rev-vdW-DF2 run on surface reaction CCHCH2CO(ads) + O(ads) → CCHCHCO(ads) + OH(ads) on Ru(0001) finished: C-H distance in the transition state (breaking bond) = 1.43 Å, H-O distance in the transition state (forming bond) = 1.23 Å, magnitude of the transition state's imaginary frequency (rigid slab) = 1515 cm-1, net Bader charge on the adsorbate in the transition state = -1.61 e, zero-point correction to the forward barrier = -0.16 eV